Computed values

Q: What does RPBE//rev-vdW-DF2 give for the reaction Ir(CH2CHCHCH2)(Cp)* → Ir(cyclo[CCHCHCHCH])(CH2CHCHCH2)* + H* on Ir(100)?
A: The energy of the transition state relative to the gas-phase reactant is 0.58 eV.

Q: What does rev-vdW-DF2 give for the reaction HCOOH* → CHOH* + O* on Ru(0001) precovered with 1.9 chd per nm² (1.59 nm² cell, chd: 1,3-cyclohexadiene) (remark: this method missed its lab check on clean surfaces' barriers; any barrier to entering the layer is left out)?
A: The energy of the transition state relative to the gas-phase reactant is -0.11 eV.